Calculations on vanadium incorporated on the indium sublattice in luzonite-type GaIn3As4 in No. 215 with the study of a defect (r2SCAN+rVV10, against HSE06's band edges) yield a defect's formation energy in mid-gap, under the growth that favours it of 1.34 eV.

With the study of a defect (r2SCAN, against HSE06's band edges), we obtain for zinc at an interstitial site in AlIn3O6 in No. 148 a defect's formation energy in mid-gap, under the growth that favours it of 0.78 eV and an interstitial's formation energy in mid-gap, from its element of 0.11 eV.

Calculations on arsenic at an interstitial site in gamma-TaON with the study of a defect (r2SCAN, against HSE06's band edges) yield a defect's formation energy in mid-gap, under the growth that favours it of 1.05 eV and an interstitial's formation energy in mid-gap, from its element of 1.05 eV.

With the study of a defect (r2SCAN+rVV10, against HSE06's band edges), we obtain for cobalt at an interstitial site in SnCdAsP in No. 24 a defect's formation energy in mid-gap, under the growth that favours it of 2.58 eV and an interstitial's formation energy in mid-gap, from its element of 1.43 eV.

With the study of a defect (r2SCAN+rVV10, against HSE06's band edges), we obtain for Ga on As's site in realgar (As4S4) in P21/c a defect's formation energy in mid-gap, under the growth that favours it of 1.37 eV.

Calculations on copper at an interstitial site in BiSb3Te6 in No. 166 with the study of a defect (r2SCAN+rVV10, against HSE06's band edges) yield a defect's formation energy in mid-gap, under the growth that favours it of 0.64 eV and an interstitial's formation energy in mid-gap, from its element of 0.64 eV.

Calculations on silver at an interstitial site in In4CdAs4S in No. 160 with the study of a defect (r2SCAN+rVV10, against HSE06's band edges) yield a defect's formation energy in mid-gap, under the growth that favours it of 0.85 eV and an interstitial's formation energy in mid-gap, from its element of 0.85 eV.

With the study of a defect (r2SCAN, against HSE06's band edges), we obtain for sulfur at an interstitial site in Mo4Lu2O15 in No. 14 a defect's formation energy in mid-gap, under the growth that favours it of 3.11 eV and an interstitial's formation energy in mid-gap, from its element of 1.84 eV.